## WCrO4 in Cmmm, (010) surface, 13.4 Å film
HSE06 hybrid DFT results
remark: not the ground state
calculated energy band gap: 0.00 eV

## P1 Pd1 S1 in Pbcn
HISS results
calculated energy band gap: 2.53 eV
observed: optical gap = 1.38 eV (single crystal, 298 K, optical transmission)